In3GaAs4 (R3m)
functional: MACE-MPA-0 (machine-learned potential)
formation energy per atom: -0.25 eV per atom

rhombohedral Bi2RuFeO6 (R3, No. 146)
functional: GGA-PBEsol
unit-cell parameter a: 5.618 Å
cell length c: 13.29 Å
ρ: 9.199 g/cc
nearest-neighbor distance averaged over all atoms: 2.069 Å
shortest Bi–X distance (X in the first shell): 2.342 Å
largest Bi–ligand distance in the first coordination shell: 2.420 Å